Calculated properties

We ran r2SCAN+rVV10 on P63mc InN(10-10) on Fd-3m C(100), fit 3 (remark: this method missed its lab check) and found that its valence-band edge of the film above that of the substrate is -0.50 eV and its conduction-band edge of the film above that of the substrate is -4.79 eV.

We ran r2SCAN with HSE06 band edges on the AlAs(110)/Y interface (remark: this method failed a lab check: a barrier's change between two contacts on one III–V crystal; this method failed a lab check: a barrier's change between two nitrides or other such compounds on Si or Ge) and found that its Schottky barrier to the conduction band is 0.46 eV and its Schottky barrier to the valence band is 1.54 eV.

We ran r2SCAN+rVV10 with HSE06 band edges on YZn(110)/Y2Si2O7(110) (remark: this method failed a lab check: a barrier's change between two metals on one substrate) and found that its Schottky barrier to the conduction band is 1.45 eV and its Schottky barrier to the valence band is 5.17 eV.

We ran r2SCAN+rVV10 with HSE06 band edges on BAs(110) on a trigonal GeO2(10-11) substrate and found that its valence-band edge of the film above that of the substrate is 3.70 eV and its conduction-band edge of the film above that of the substrate is 0.03 eV.